Cr1 N2 Zr1 [P-3m1]
functional: PET-OMat-S (machine-learned potential)
remark: not the ground state
shear modulus (Hill average): 121.2 GPa
Young's modulus (Hill average): 306.5 GPa
elastic constant C11: 359.1 GPa
elastic constant C12: 100.9 GPa
elastic constant C13: 149.5 GPa
elastic constant C33: 457.2 GPa